DFT results

r²SCAN gives orthorhombic CaVSe₃ (Pnma) an atomic volume of 22.0 Å³/atom.
r2SCAN+D3(BJ) predicts that Y2GeBr2 (P-3m1) has an E_f of -1.84 eV atom⁻¹.
r2SCANh gives trigonal In₃Al₃P₂As₄ (P3m1) a calculated smallest direct gap of 1.507 eV and a median energy of optical excitations of 4.978 eV.
PET-OMat-S (machine-learned potential) gives orthorhombic WCoNi₂Si₅ (Imm2) a lowest optical-branch frequency at the BZ center (negative for an imaginary mode) of 93.47 cm⁻¹.